Mn6PtNiN2 [P4/mmm], +1.2% biaxial strain in the (001) plane; LDA; volume per atom: 10.0 Å³/atom
trigonal Na2PtC2 [P-3m1]; GGA-PBEsol; volume per atom: 18.2 Å³/atom